CoPd5Te (P4/mmm) by r2SCAN meta-GGA -> density 10.28 g/cm³, energy above competing phases 31 meV/atom, cohesive energy 4.08 eV/atom, states at Fermi level 0.34 per eV per atom
SrRu2O6 (P-31m) by r2SCAN meta-GGA -> density 5.17 g/cm³, energy above competing phases -46 meV/atom, cohesive energy 5.16 eV/atom
Bi2SiTe5 (R-3m) by r2SCAN+rVV10 -> density 7.15 g/cm³, energy above competing phases 200 meV/atom, cohesive energy 2.83 eV/atom, states at Fermi level 0.25 per eV per atom
AgTiS2 (R-3m) by r2SCAN+rVV10 -> density 4.82 g/cm³, cohesive energy 4.62 eV/atom, states at Fermi level 0.41 per eV per atom
ruthenium monoboride (P-6m2), spin polarisation off by r2SCAN meta-GGA -> density 9.24 g/cm³, cohesive energy 6.60 eV/atom, states at Fermi level 0.252 per eV per atom
InGeTe (R-3m) by r2SCAN+rVV10 -> density 5.61 g/cm³, energy above competing phases 38 meV/atom, cohesive energy 3.32 eV/atom, states at Fermi level 0.01 per eV per atom
L21 Ru2MnSn by r2SCAN meta-GGA -> density 10.44 g/cm³, energy above competing phases -90 meV/atom, cohesive energy 4.99 eV/atom, states at Fermi level 0.61 per eV per atom
NaCu2Se2 (Amm2) by r2SCAN+rVV10 -> density 5.23 g/cm³, cohesive energy 3.50 eV/atom, states at Fermi level 0.401 per eV per atom
AlSi3 (Pmma) by r2SCAN meta-GGA -> density 2.40 g/cm³, energy above competing phases 54 meV/atom, cohesive energy 4.35 eV/atom, states at Fermi level 0.11 per eV per atom
ScHf3N5 (Cmcm) by r2SCAN meta-GGA -> density 9.99 g/cm³, energy above competing phases 26 meV/atom, cohesive energy 7.15 eV/atom
LiSr4CuNi2N4 (Cmmm) by r2SCAN meta-GGA -> density 4.75 g/cm³
Co3ZnC (Pm-3m) by r2SCAN meta-GGA -> density 8.20 g/cm³, cohesive energy 4.55 eV/atom, states at Fermi level 0.376 per eV per atom
ZnGa2SiO6 (Pbcm) by r2SCAN meta-GGA -> density 5.43 g/cm³, energy above competing phases 38 meV/atom, cohesive energy 5.16 eV/atom
Au2SbO3 (C2/m) by r2SCAN+rVV10 -> density 10.58 g/cm³, energy above competing phases 63 meV/atom, cohesive energy 3.99 eV/atom, states at Fermi level 0.17 per eV per atom
SiSeF8 (F-43m) by r2SCAN+rVV10 -> density 2.98 g/cm³, energy above competing phases 205 meV/atom, cohesive energy 3.87 eV/atom
CsVF3 (P63/mmc) by r2SCAN+U -> density 4.35 g/cm³
SrGeO2 (Cc) by r2SCAN meta-GGA -> density 4.74 g/cm³, energy above competing phases 243 meV/atom, cohesive energy 5.00 eV/atom
Mn2C (Pnnm) by r2SCAN meta-GGA -> density 6.39 g/cm³, energy above competing phases -14 meV/atom, cohesive energy 4.77 eV/atom, states at Fermi level 0.45 per eV per atom
Ag2BiGeO5 (P4/nmm) by r2SCAN+rVV10 -> density 7.32 g/cm³, energy above competing phases 204 meV/atom, cohesive energy 3.92 eV/atom, states at Fermi level 0.31 per eV per atom
Mn5Ga3Ge2 (Cmcm) by r2SCAN meta-GGA -> density 6.84 g/cm³, energy above competing phases 86 meV/atom, cohesive energy 3.36 eV/atom, states at Fermi level 0.63 per eV per atom
Fe2TcO5 (C2/c) by r2SCAN+U -> density 5.60 g/cm³, energy above competing phases 19 meV/atom
VFe6Ir2Ga3 (Imm2) by r2SCAN+rVV10 -> density 10.74 g/cm³, energy above competing phases 56 meV/atom, cohesive energy 5.12 eV/atom, states at Fermi level 0.55 per eV per atom
TmB12C2 (Imma) by r2SCAN meta-GGA -> density 4.79 g/cm³, energy above competing phases 42 meV/atom, states at Fermi level 0.10 per eV per atom
CuCrSnSe4 (Imma) by r2SCAN meta-GGA -> density 5.91 g/cm³, energy above competing phases -18 meV/atom, cohesive energy 3.53 eV/atom; vs experiment: CuCrSnSe4 (cubic, Fd-3m): density = 5.85 g/cm³ (experimental density)